{"compound": "Pt2Al3", "space_group": "P-3m1", "system": "Ga substituting for Al (6-fold site), 1 in 27", "method": "DFT-PBEsol", "electronic density of states near the Fermi level (within about 0.4 eV) [states/eV per atom]": 0.197}